{"compound": "bare monoclinic HfO2(001)", "system": "C atom (bonded to 3 H and Ga, and to Hf of the surface) of intact adsorbed GaMe3, coverage 0.95 per nm²", "method": "r²SCAN on r²SCAN+rVV10 geometries", "remark": "the surface is metastable, as it has a lower form", "C Bader charge (ground state) [e]": -0.67, "Q_Bader of C (final state, incl. core-hole charge) [e]": -1.35, "adsorbate Bader electron gain in the core-hole state (overstates charge transfer)": 0.22}